Q: What does r²SCAN on r²SCAN+rVV10 geometries give for a surface Zn atom (bonded to 4 O; 1.3 Å below the adsorbate-free surface's top heavy atom; one of 2 alike) beside reacted EtOH (split into C2H5O (on Zn) and H (on O)) on (0001)-oriented wurtzite-phase ZnO, surface-hydroxylated to 5.6 bridging OH groups/nm² (adsorption density 0.92 nm⁻²) (remark: the slab has an unscreened polarization field; other products may be lower)?
A: The Bader charge on Zn in the ground state is 1.29 e and the Zn Bader charge (core-hole state, incl. hole charge) is 1.86 e.

Q: What does r²SCAN on r²SCAN+rVV10 geometries give for a surface Zn atom (bonded to 3 O, and to Cl of the adsorbate; 0.8 Å below the adsorbate-free surface's top heavy atom; one of 2 alike) beside reacted Cl2 (split into Cl (on Zn) and Cl (on O and Zn)) on pristine am-InGaZnO$_4$ surface (adsorption density 0.86 nm⁻²) (remark: one small patch, and a learned potential made the glass; other products may be lower)?
A: The Bader charge on Zn in the ground state is 1.29 e, the Zn Bader charge (core-hole state, incl. hole charge) is 1.88 e and the max–min spread in initial-state Zn 2p3/2 chemical shifts among like atoms is 0.16 eV.